{"compound": "β-Si3N4(0001) with 6.0 NH2 and 6.0 NH per nm²", "system": "etch step (*N)2(*NH)Si(OH) + H2O(g) + H2O(g) → (*N)(*NH)Si(OH)2 + *NH + H2O(g) (H2O breaking the Si-N back bond (to *N), with a second H2O as the proton's relay), 1.50 nm² cell", "method": "HSE06-D3(BJ)//r²SCAN+rVV10 with a CCSD(T) cluster correction", "remark": "not checked against measurements; a better way to the gas may need less", "E_des of the gaseous product [eV]": 0.31}
{"compound": "(10-10) face of α-quartz SiO2 carrying 7.6 vicinal silanol groups per nm²", "system": "etch step (*O)3SiF + HF(g) + HF(g) → (*O)2SiF2 + *OH + HF(g) (HF breaking the Si-O back bond, with a second HF as the proton's relay), 1.31 nm² cell", "method": "rev-vdW-DF2//r²SCAN+rVV10", "remark": "not checked against measurements; a better way to the gas may need less; the reference surface relaxed to a lower form", "E_des of the gaseous product [eV]": 0.27}